{"compound": "cubic cobalt monogermanide", "space_group": "No. 221", "method": "r2SCAN", "density of states within about 0.2 eV of the Fermi level [states/eV per atom]": 0.250, "mean Fermi velocity [10⁵ m/s]": 8.028, "spin polarisation near the Fermi level [%]": 32.44, "shear modulus (Hill average) [GPa]": 37.88, "Young's modulus (Hill average) [GPa]": 105.9, "elastic constant C11 [GPa]": 265.3}
{"compound": "B1 cesium fluoride", "method": "LDA", "hole mass (harmonic mean over directions) [m_e]": 1.786}